PET-MAD, on structures that it relaxed and DFT didn't gives Ta3Zn3C(1 1 1) surface (Fd-3m) (remark: on the Zn side of (111), with the saddle 0.56 eV below the gas) an activation energy for dissociative chemisorption of H2O(g) (ML potential energies and geometries) of 0.00 eV.